First-principles data

## Cu with 0.15% Y, 120 nm grains and Σ5(310) boundaries
PBE segregation energy in McLean's isotherm results
solute retained in the grain interiors: 0.054 at%

## Cu with 0.15% Hf, 60 nm grains and Σ5(100) twist boundaries
PBE segregation energy in McLean's isotherm results
solute retained in the grain interiors: 0.029 at%

## Cu with 0.42% Zr, 30 nm grains and Σ5(310) boundaries
PBE segregation energy in McLean's isotherm results
solute retained in the grain interiors: 0.037 at%

## aluminum alloyed with 0.3% yttrium and having 200 nm grains with Σ5(310) boundaries
VASP (PBEsol) with Borisov's relation results
solute retained in the grain interiors: 0.236 at%
ΔE$_{seg}$: -1.34 eV
log10 TTF (hours): 3.61

## Al with 0.155% Y, 60 nm grains and Σ5(310) boundaries
PBE segregation energy in McLean's isotherm results
solute retained in the grain interiors: 0.000 at%

## copper alloyed with 0.17% silver and having 80 nm grains with Σ5(310) boundaries
Our DFT code (PBE) with saddles results
solute retained in the grain interiors: 0.030 at%
ΔE$_{seg}$: -0.693 eV

## copper alloyed with 0.15% zirconium and having 160 nm grains with Σ5(310) boundaries
Our DFT code (PBE) with saddles results
solute retained in the grain interiors: 0.078 at%
ΔE$_{seg}$: -1.63 eV
log10 TTF (hours): 6.39

## aluminum alloyed with 0.23% calcium and having 45 nm grains with Σ5(310) boundaries
PBE segregation energy in McLean's isotherm results
solute retained in the grain interiors: 0.000 at%

## copper alloyed with 0.12% zirconium and having 130 nm grains with Σ5(310) boundaries
PBE segregation energy in McLean's isotherm results
solute retained in the grain interiors: 0.032 at%

## aluminum alloyed with 0.3% calcium and having 46 nm grains with Σ5(310) boundaries
PBE segregation energy in McLean's isotherm results
solute retained in the grain interiors: 0.022 at%

## Cu with 0.18% Zr, 80 nm grains and Σ5(310) boundaries
Our DFT code (PBE) with saddles results
solute retained in the grain interiors: 0.036 at%
ΔE$_{seg}$: -1.63 eV
log10 TTF (hours): 6.35

## silver alloyed with 0.3% antimony and having 25 nm grains with Σ5(310) boundaries
PBE segregation energy in McLean's isotherm results
solute retained in the grain interiors: 0.100 at%

## copper alloyed with 0.3% antimony and having 40 nm grains with Σ5(310) boundaries
PBE segregation energy in McLean's isotherm results
solute retained in the grain interiors: 0.014 at%